Calculated properties

We ran r2SCAN+rVV10 on an adsorbed tungsten cluster of 4 atoms on clean monoclinic ZrO2(-111) (most stable structure located, not reacted with the substrate) (remark: this method missed its lab check) and found that its excess energy per atom relative to the bulk metal is 3.22 eV and its E_b = (E_slab + n E_atom − E_cluster/slab)/n is 5.14 eV.

When Nb_6 on fully CH3-terminated Si(111) (one CH3 on each top Si atom) (most stable structure located, not reacted with the substrate) is calculated with r2SCAN+rVV10 (remark: this method missed its lab check; may include a change of the surface itself; rests on an intact structure that is metastable against reacting with the surface), the excess energy per atom relative to the bulk metal is 2.90 eV, the E_b = (E_slab + n E_atom − E_cluster/slab)/n is 3.86 eV, the fragmentation energy, N → 4 + 2 atoms, both fragments adsorbed is 5.96 eV and the fragmentation energy, N → 3 + 3 atoms, both fragments adsorbed is 6.50 eV.

We ran r2SCAN+rVV10 on a 3-atom Al cluster on bare rutile TiO2(110) (lowest form found, unreacted with the surface) (remark: this method missed its lab check; an atom lies within the surface; the lowest form lies wholly beneath the top layer; depends on the slab's thickness) and found that its excess energy per atom relative to the bulk metal is -1.03 eV and its E_b = (E_slab + n E_atom − E_cluster/slab)/n is 4.77 eV.